Computed values

N_O with added F near the a-Al₂O₃/a-InGaZnO₄ interface, 0.2 Å deep in a-InGaZnO₄, measured from interface 1
functional: HSE06
remark: one site in one model; not checked against measurements
detachment energy of fluorine as a free atom, with the charge state staying at 0: 2.67 eV
detachment energy of fluorine as a free atom, with the charge state staying at -1: 2.26 eV